Calculated properties

At the r²SCAN+rVV10 level, the etch step (*O)2SiF2 + HF(g) + HF(g) → (*O)SiF3 + *OH + HF(g) (HF breaking the Si-O back bond, with a second HF as the proton's relay) on non-crystalline SiO2 bearing 4.1 fluorine atoms per nm² (cleavage of the 1.61 Å bond of the Si initially coordinated by F at 1.56 and 1.58 Å and O at 1.60 and 1.61 Å, cell area 1.45 nm²) (remark: one edge is a state of the slab's back; one patch of a glass that a learned potential made; one site of one small amorphous model; the surface is metastable, as it has a lower form) shows a position of the slab's lowest empty electronic level after the step and loss of any gaseous product (vacuum level set to zero) of -2.25 eV.

According to HSE06-D3(BJ)//r²SCAN+rVV10, the reaction SiCl4(g) + H* → SiCl3* + HCl(g) (exchange with a surface group; the two bonds swap partners) at a surface Si atom on H-Si(111) surface (1.15 nm² supercell) (remark: its k-points omit Γ, so the gap may be too wide) has a position of the reacted slab's lowest empty electronic state relative to E_vac after release of any product gas of -3.90 eV.

At the r²SCAN+rVV10 level, the etch step (*Ge)(*GeH)2GeH + HCl(g) → (*Ge)(*GeH)2GeCl + H2(g) (HCl replacing H) on hydrogen-terminated germanium (110) with one Ge-H bond per top-layer atom (1.36 nm² surface cell) (remark: its k-points omit Γ, so the gap may be too wide) shows a position of the slab's lowest empty electronic level after the step and loss of any gaseous product (vacuum level set to zero) of -3.07 eV.

According to HSE06-D3(BJ)//r²SCAN+rVV10, the etch step (*N)2(*NH)SiH + HF(g) + H2O(g) → (*N)2SiHF···*NH2 + H2O(g) (HF adding across the Si-N back bond (to *NH), with H2O as the proton's relay) on (0001) surface of β-Si3N4 terminated by NH2 (6.0 nm⁻²) and NH (6.0 nm⁻²) (1.50 nm² surface cell) has a position of the slab's lowest empty electronic level after the step and loss of any gaseous product (vacuum level set to zero) of -0.77 eV.

According to HSE06-D3(BJ)//r²SCAN+rVV10, the etch step (*GeH)(*Si)2SiF + HF(g) + H2O(g) → (*GeH)(*Si)SiF2 + *SiH + H2O(g) (HF breaking the Si-Si back bond, with H2O as the proton's relay) on (100)-oriented Si0.5Ge0.5 with a 2×1 surface whose dimer atoms each carry one H (attack on the 2.36 Å bond of Si, initial distances to F, Si, Si and Ge of 1.62, 2.35, 2.36 and 2.46 Å respectively, 1.22 nm² slab cell) (remark: its k-points omit Γ, so the gap may be too wide; one random arrangement of the alloy) has a position of the slab's lowest empty electronic level after the step and loss of any gaseous product (vacuum level set to zero) of -3.46 eV.

At the HSE06-D3(BJ)//r²SCAN+rVV10 level, the reaction Si-H* + Si2Cl6 → Si-Si(SiCl3)Cl2* + HCl (ligand exchange on a hydrogen-ended surface; SiCl3 = trichlorosilyl) on 4H-SiC(0001), with one H on each top Si atom (0.98 nm² supercell) (remark: on the hexagonally stacked one of this polytype's two terraces) shows a position of the reacted slab's lowest empty electronic state relative to E_vac after release of any product gas of -3.71 eV.